Simulation summary

We ran LAK on r2SCAN geometries on a Ga atom (bonded to 4 O; 3.96 Å from the defect) at an O vacancy with one H 3.0 Å away (charge -1; as H on metal; the missing O was bonded to 1 In and 2 Zn; the metals nearest to the vacant site are In at 1.5 Å, Zn at 1.7 Å, Zn at 2.6 Å, Ga at 3.1 Å and Zn at 3.1 Å) in amorphous In-Ga-Zn oxide (In:Ga:Zn = 1:1:4) (remark: such values missed their lab check; a learned potential made the glass; metals trap two of the electrons, and in HSE06 such forms are almost never as stable as charge +1) and found that its gallium-71 quadrupolar coupling C_Q is 21.0 MHz.